| Compound | Space group | System | Theory | Result |
|---|---|---|---|---|
| ordered Ge0.5Si2.5C | Amm2, orthorhombic | at 1.5 gigapascals | r2SCAN | volume 14.9 Å³/atom |
| Ba2CdH6 | Fm-3m, cubic | - | r2SCAN | mean electron mass 0.47 m_e |